Formula & Symmetry & System & Theory & Remark & Result \\
\hline
TiSi & Pnma, orthorhombic & Os in solid solution, rich limits from the elemental reference phases or the onset of spontaneous vacancy formation, neglecting secondary compound phases & PBEsol on r2SCAN geometries & the same calculation in r2SCAN missed its lab check & activation energy for Ti-vacancy-mediated diffusion at equilibrium under Ti-rich conditions, referenced to the most stable site 8.04 eV; activation energy for Ti-vacancy-mediated diffusion at equilibrium under Si-rich conditions, referenced to the most stable site 4.53 eV \\
Ti₂N & P4₂/mnm, tetragonal & In in solid solution, rich limits from the elemental reference phases or the onset of spontaneous vacancy formation, neglecting secondary compound phases & r2SCAN & this method missed its lab check; this route is in doubt & activation energy for Ti-vacancy-mediated diffusion at equilibrium under Ti-rich conditions, referenced to the most stable site 5.19 eV; activation energy for Ti-vacancy-mediated diffusion at equilibrium under N-rich conditions, referenced to the most stable site 2.99 eV \\